AMSET without the carriers' screening of phonons (r²SCAN's bands fitted to HSE06's, with spin-orbit coupling) run on NaInSb4 (Pnma), temperature: 600, bands: hse06, carriers: electrons, doping: 19 finished: 1/τ_POP (electrons, pure crystal, 600 K) = 67.1 per ps, n-type Seebeck coefficient S (10¹⁹ cm⁻³, 600 K, AMSET) = -296 uV/K